Computed values

r2SCAN run on (120)-oriented Ni4GaGe3 surface (Pmc2_1), spin-restricted finished: surface energy = 1.3 J/m²
r2SCAN run on GaTe (R-3m) finished: mean electron mass = 0.23 electron masses
r²SCAN+rVV10 run on Pb5Te6 (C2/m) finished: density = 7.88 g/cm³, energy above competing phases = 114 meV/atom, cohesive energy = 3.11 eV/atom, states at Fermi level = 0.84 per eV per atom
r²SCAN+rVV10 run on ZnTeO4 (P2_1/c) finished: net moment = 0.0 μB per atom